Calculated properties

La2Rh4AgSb3 (#115), neutral lanthanum vacancy defect (VLa), 30-atom supercell / DFT (PBEsol) / N(E) within ~0.4 eV of E_F 0.629 states/eV per atom
dihafnium silicide (Hf2Si) (#140) / hybrid DFT (HSE06) / N(E) within ~0.4 eV of E_F 0.302 states/eV per atom
TiTaIr2Co4 (#25) / r2SCAN+rVV10 / N(E) within ~0.4 eV of E_F 0.841 states/eV per atom
HfTi2Cu3Ga3 (#38) / OFR2 / N(E) within ~0.4 eV of E_F 0.516 states/eV per atom
TaNiSi (F-43m) / DFT (r2SCAN) / N(E) within ~0.4 eV of E_F 0.712 states/eV per atom
PbSnS2 (#156) / r2SCAN-L / N(E) within ~0.4 eV of E_F 0.026 states/eV per atom
CaHf4S8 (#166), neutral hafnium vacancy defect (VHf) (site 1 of 2), 26-atom supercell / hybrid DFT (HSE06) (remark: doubtful) / N(E) within ~0.4 eV of E_F 0.259 states/eV per atom
L12 uranium trialuminide, tin on the aluminum site (SnAl), substitution level 1/24 / AM05+SOC (remark: not the ground state) / N(E) within ~0.4 eV of E_F 1.537 states/eV per atom / maximum local spin moment 1.457 μB / highest atom-resolved orbital moment m_L in absolute value 1.625 μB